TaMo2CrN2 in P4mm, neutral missing Cr atom, periodic cell with 24 atoms | hybrid DFT (HSE06) | average DOS within approximately ±0.4 eV of the Fermi level 0.255 states/eV per atom | electron spin polarization in an energy window around E_F -35.78 % | net spin magnetic moment per cell 5.681 Bohr magnetons | largest atomic spin magnetic moment 2.480 Bohr magnetons
ferroelectric LiNbO3, Li-site Ni, on 1 of 8 sublattice sites | r2SCAN0 | theoretical ε(lowest unoccupied) − ε(highest occupied) 0.000 eV | net spin magnetic moment per cell 1 Bohr magnetons | largest atomic spin magnetic moment 1.732 Bohr magnetons
Y5Sc3Sb8 in R-3m | AM05 | theoretical ε(lowest unoccupied) − ε(highest occupied) 0.000 eV
V5Mo7 in C2/m, (100) facet, 6.5 Å slab | hybrid DFT (HSE06) | work function Φ 4.78 eV
Cs2TlMnCl6, (110) film, about 8 Å thick (on the ordered crystal's own axes), with Br for the outermost Cl | HSEsol | magnetization M 0.40 μ_B/atom
ordered Hg0.25Zn0.5Cd0.25S in Pm | DFT-PBEsol (remark: doubtful) | static dielectric constant 12.0
TiNi5 in Cmmm | DFT (r2SCAN) | Debye temperature Θ_D from the average sound velocity 483.9 K
ordered Hf0.5Zr1.5S3 in C2/m, S-site Se (site 2 of 2), on 1 of 18 sublattice sites | DFT-PBEsol | substitutional energy 0.53 eV
MgZnIn4Si2N8 in Amm2 | DFT (LDA) | m_h* (harmonic average over directions) 1.028 m0
UAl3 in Pm-3m | DFT (LDA) (remark: not the ground state) | average DOS within approximately ±0.2 eV of the Fermi level 1.571 states/eV per atom | electron spin polarization in an energy window around E_F 35.98 % | largest atomic spin magnetic moment 1.723 Bohr magnetons
Sc8As3PSe4 in R-3m, Se-site B (site 1 of 2), on 1 of 8 sublattice sites | hybrid DFT (HSE06) | substitutional energy 2.98 eV
CoSn2 in I4/mcm | DFT (LDA) | average DOS within approximately ±0.4 eV of the Fermi level 0.557 states/eV per atom